First-principles data

Formula	Case	Theory	Remark	Result
SiO2 over Si3N4	Si atom (bonded to 3 N at 1.79 to 2.07 Å; 3.5 Å from the defect's centre; 6.2 Å into the amorphous Si3N4 from the other interface) at an N vacancy (charge -3; 4.6 Å into the amorphous Si3N4 from the interface) in a stack	HSE06 ΔSCF	atoms' shifts narrowly missed their lab check; one small model of the interface; atoms move off their sites; the frozen core made Si's shifts 12% too large in test molecules; not converged with the cell's size	core-level Si 2p binding-energy shift (relative to the same atom without the defect) -3.25 eV
SiO2 on Si0.75Ge0.25(110) strained to Si	Si atom (bonded to 3 Si at 2.33 to 2.35 Å; 0.0 Å from the defect's centre; 0.5 Å into the Si0.75Ge0.25 from the interface) at a Si dangling bond (backed by three Si, a centre of the Pb family) (charge -1; 0.5 Å into the Si0.75Ge0.25 from the interface) in a stack	PBEsol ΔSCF on HSE06 geometries	atoms' shifts narrowly missed their lab check; one small model of the interface; the frozen core made Si's shifts 12% too large in test molecules	core-level Si 2p binding-energy shift (relative to the mean line inside the Si0.75Ge0.25 without the defect) -1.47 eV; initial-state part of the Si 2p shift (relative to the mean line inside the Si0.75Ge0.25 without the defect) -1.50 eV; final-state (screening) part of the Si 2p shift (relative to the mean line inside the Si0.75Ge0.25 without the defect) 0.03 eV
nitrogen-containing SiO2 on the (110) surface of silicon	Si atom (bonded to 3 O at 1.60 to 1.61 Å and 1 N at 1.73 Å; bonded to the added O; 0.8 Å into the amorphous SiO2 from the interface) at an N dangling bond (backed by two Si) with O in place of the N (charge 0; 0.1 Å into the amorphous SiO2 from the interface) in a stack	HSE06 ΔSCF	atoms' shifts narrowly missed their lab check; one small model of the interface; the frozen core made Si's shifts 12% too large in test molecules	core-level Si 2p binding-energy shift (relative to the same atom without the defect) 0.37 eV
HfO2/SiO2 on Si0.75Ge0.25(001) strained to Si	Si atom (bonded to 1 F at 1.60 Å, 1 O at 1.65 Å, 1 Si at 2.31 Å and 1 Ge at 2.33 Å; bonded to the added F; 0.7 Å into the Si0.75Ge0.25 from the Si0.75Ge0.25/SiO2 interface at the channel's upper face) at a Si dangling bond (backed by one Ge, one O and one Si) with added F (charge 0; 0.2 Å into the Si0.75Ge0.25 from the Si0.75Ge0.25/SiO2 interface at the channel's upper face) in a stack	HSE06 ΔSCF	atoms' shifts narrowly missed their lab check; one small model of the interface; the alloy is an ordered stand-in; the frozen core made Si's shifts 12% too large in test molecules	core-level Si 2p binding-energy shift (relative to the same atom without the defect) 0.94 eV